When GeSn5N8 (I-4) is calculated with PBE, the cell volume per atom is 14.7 Å^3/atom.